Task: estimate the rVV10 result for Sn₂TiSe₄Te₂ (space group C2/m, No. 12) (at 3 GPa).
Answer: lowest zone-center optical phonon frequency (negative if imaginary) -33.93 cm^-1

Q: What does GGA-PBEsol give for Pt₈Cu₂ZnHg (space group I4/mmm, No. 139)?
A: The lowest zone-center optical phonon frequency (negative if imaginary) is 49.26 cm^-1.

Q: What does MACE-MPA-0 (machine-learned potential) give for NbMo₄Pt₂Cu (space group P-4m2, No. 115)?
A: The lowest zone-center optical phonon frequency (negative if imaginary) is 48.39 cm^-1.

Task: estimate the MACE-MPA-0 (machine-learned potential) result for MgHg₃SeSTe₂ (space group Pm, No. 6).
Answer: lowest zone-center optical phonon frequency (negative if imaginary) 16.96 cm^-1

Task: estimate the rVV10 result for TiTeHBr (space group R3m).
Answer: lowest zone-center optical phonon frequency (negative if imaginary) 98.61 cm^-1

Q: What does HSE06 give for Au₃BiS₄ (space group I-42m, No. 121)?
A: The lowest zone-center optical phonon frequency (negative if imaginary) is 20.02 cm^-1.

Q: What does GGA-PBEsol give for Ba₄N₂HI (space group R-3m, No. 166)?
A: The lowest zone-center optical phonon frequency (negative if imaginary) is 21.48 cm^-1.

Task: estimate the GGA-PBEsol result for CaLa₂ZrO₆ (space group R3, No. 146) (on the lattice of SrLa2ZrO6).
Answer: lowest zone-center optical phonon frequency (negative if imaginary) 109.1 cm^-1, average high-frequency dielectric constant 4.463, long-wavelength index of refraction (isotropic average) 2.113 and birefringence (n_e − n_o) -0.052

Q: What does r²SCAN give for Ba₂Sc₂O₅ (space group P4/mmm, No. 123)?
A: The lowest zone-center optical phonon frequency (negative if imaginary) is 77.72 cm^-1, the average high-frequency dielectric constant is 4.143 and the long-wavelength index of refraction (isotropic average) is 2.035.

Q: What does GGA-PBEsol give for Ca₂ZnCd₃Ga₂Al₂ (space group C2, No. 5) (+0.75% shear strain between [001] and [010])?
A: The lowest zone-center optical phonon frequency (negative if imaginary) is 48.51 cm^-1.

Q: What does PET-MAD-S 1.6 (machine-learned potential) give for TiMo₂Ru (space group I4/mmm, No. 139)?
A: The lowest zone-center optical phonon frequency (negative if imaginary) is 136.2 cm^-1.

Q: What does r²SCAN give for IrAg2CuAl4 (space group P3m1)?
A: The lowest zone-center optical phonon frequency (negative if imaginary) is 42.35 cm^-1.

Task: estimate the GGA-PBEsol result for SrZrAs2O8 (space group C2/m) (at 4 GPa).
Answer: lowest zone-center optical phonon frequency (negative if imaginary) -66.22 cm^-1, average high-frequency dielectric constant 3.520 and long-wavelength index of refraction (isotropic average) 1.876

Q: What does r2SCAN+D3(BJ) give for H (space group I4/mmm, No. 139) (at 1 GPa) (remark: doubtful: two programs disagree under rVV10)?
A: The lowest zone-center optical phonon frequency (negative if imaginary) is 244.1 cm^-1.

Q: What does r²SCAN give for MgSc₂Hf (space group P4/mmm, No. 123)?
A: The lowest zone-center optical phonon frequency (negative if imaginary) is 135.6 cm^-1.

Task: estimate the GGA-PBEsol result for ε-Ti₂N (space group P4₂/mnm, No. 136) (-1% biaxial strain in the (110) plane).
Answer: lowest zone-center optical phonon frequency (negative if imaginary) 72.95 cm^-1

Q: What does GGA-PBEsol give for Bi2Se2Te (space group Immm)?
A: The lowest zone-center optical phonon frequency (negative if imaginary) is -28.20 cm^-1.

Q: What does GGA-PBEsol give for Au₆AgPd (space group Cmmm, No. 65)?
A: The lowest zone-center optical phonon frequency (negative if imaginary) is 61.83 cm^-1.

Q: What does GGA-PBEsol give for PtAuAgIn (space group P4₂/mmc, No. 131)?
A: The lowest zone-center optical phonon frequency (negative if imaginary) is 61.47 cm^-1, the basal-plane ρ_e-ph at 300 K is 9.629 μΩ·cm, the 300 K lattice-scattering resistivity along c is 8.486 μΩ·cm, the electron-phonon coupling constant λ is 0.335 and the mean free path l_e of conduction electrons at 300 K is 11.01 nm.

Task: estimate the HISS result for HfPd₂ (space group P6/mmm, No. 191).
Answer: lowest zone-center optical phonon frequency (negative if imaginary) -73.03 cm^-1

Q: What does HSE06+D3 give for SO₂ (space group P1, No. 1)?
A: The lowest zone-center optical phonon frequency (negative if imaginary) is 35.73 cm^-1.

Task: estimate the HSE06 result for LaAuO (space group P4/nmm, No. 129).
Answer: lowest zone-center optical phonon frequency (negative if imaginary) 44.78 cm^-1

Q: What does r²SCAN give for Al2WO6 (space group P-31m)?
A: The lowest zone-center optical phonon frequency (negative if imaginary) is 263.4 cm^-1, the average high-frequency dielectric constant is 4.840, the long-wavelength index of refraction (isotropic average) is 2.200 and the birefringence (n_e − n_o) is 0.160.

Task: estimate the r²SCAN result for In₅N₂PAs₂ (space group R3m, No. 160) (+0.8% biaxial strain in the (0001) plane).
Answer: lowest zone-center optical phonon frequency (negative if imaginary) 33.61 cm^-1